Within HSE06 hybrid DFT, KLiBaGeO4 [I-4, tetragonal] is found to have a magnetic moment of 0.0 μB per atom.
Within r2SCAN meta-GGA, CsSc2Se3 [P-3m1, trigonal] is found to have a volume of 26 Å³ per atom.